Formula, Space group, System, Theory, Remark, Ballistic conductance per width (Fermi level shifted by -0.2 eV) [G₀/nm], Ballistic conductance per width (Fermi level shifted by -0.1 eV) [G₀/nm], Ballistic conductance per width (Fermi level shifted by +0.1 eV) [G₀/nm], Ballistic conductance per width (Fermi level shifted by +0.2 eV) [G₀/nm]
Mo (molybdenum), #229, "freestanding 1.37 nm (111) film, 15 atomic layers, 300 K, current along [10-1]", PBEsol + non-self-consistent spin-orbit coupling on rescaled r²SCAN geometries, not checked against measurements, 10.9, 8.87, 8.23, 7.06
Al3Sc (scandium trialuminide), #221, "freestanding 0.61 nm (100) film, 3 atomic layers, both faces Al-terminated, 300 K, current along [011]", PBEsol on rescaled r²SCAN geometries, not checked against measurements, 8.12, 7.28, 4.03, 3.73